| compound | space group | method | theoretical VBM–CBM gap [eV] |
|---|---|---|---|
| NaLaIn₂Cl₆ | R3 | DFT-HSE06 | 4.38 |
| CaBiPuO6 | P-31c | DFT-HSE06 | 2.70 |